DFT results

Task: estimate the PET-MAD-S 1.6 (machine-learned potential) result for MgV2B6 in P6/mmm.
Answer: minimum optical phonon frequency ω_min at the Γ point (imaginary modes negative) 242.3 cm⁻¹